{"compound": "monoclinic Ge5Si2C", "space_group": "#8", "system": "neutral Ge-site vacancy (site 2 of 5), 32-atom cell, chemical potentials of the pure elements", "method": "r2SCAN", "E_form [eV]": 2.25}